Computed values

CCSD(T)//ωB97X-D3(BJ) gives the gas-phase dissociative ionization e⁻ + EtCOMe → CH3CO⁺ + C2H5 + 2 e⁻ (parent molecule: 2-butanone) a thermodynamic threshold energy at 0 K of 10.47 eV.
DD-PBE0 on HSE06 geometries predicts that a vacancy–chlorine defect pair (V_{Al}–Cl_{O}) in sapphire (Al2O3) (charge +1, spin 1/2, about C1 symmetry) (remark: the ground state is unsure) has a total net spin on aluminum atoms of 0.00 electrons, a total net spin on chlorine atoms of 0.17 electrons and a total net spin on oxygen atoms of 0.84 electrons.
DFT-r2SCAN gives an additional molybdenum atom in the amorphous W2N matrix (relaxed from the largest voids, mean over sites) (remark: a learned potential made the glass) a net Bader charge on Mo at the saddle point of the lowest-barrier jump of 1.10 e, a Mo Bader volume in the transition state for the lowest-barrier migration hop of 13.9 Å^3, a magnetic moment of Mo at the saddle point of the lowest-barrier hop of 0.0 μ_B and a distance from Mo to its nearest atom at the easiest hop's saddle of 2.00 angstrom.
r2SCAN+rVV10 on rescaled rev-vdW-DF2 geometries gives the B adatom on the Si-terminated CoSi2(111) surface (2.0 B atoms/nm², most stable site) (remark: the same calculation in rev-vdW-DF2 missed its lab check on pure metals; the thin clean slab is slightly more stable with its upper planes slid) an adsorption energy for BH3(g) + * → B* + 3/2 H2(g) (negative if exothermic) of -0.22 eV.